Calculated properties

## gas-phase negative ion formation via e⁻ + GeCl3(NCO) → GeCl2(NCO) + Cl⁻
r2SCAN-D4//ωB97X-D3(BJ) results
remark: not checked against measurements
0 K thermochemical threshold energy: 0.18 eV

## gas-phase ion-pair formation e⁻ + ZnEtBr → ZnBr⁻ + C2H5⁺ + e⁻
r2SCAN-D4//ωB97X-D3(BJ) results
remark: not checked against measurements
0 K thermochemical threshold energy: 8.84 eV

## gas-phase dissociative ionization e⁻ + SiCl2(NEt2) → SiCl(NEt2)⁺ + Cl + 2 e⁻
B2GP-PLYP-D3(BJ)//ωB97X-D3(BJ) results
remark: not checked against measurements
0 K thermochemical threshold energy: 10.93 eV

## gas-phase EI fragmentation pathway WO2(NH2)2 + e⁻ → WO(NH2)2 + O⁺ + 2e⁻
r2SCAN-D4//ωB97X-D3(BJ) results
remark: not checked against measurements
0 K thermochemical threshold energy: 21.20 eV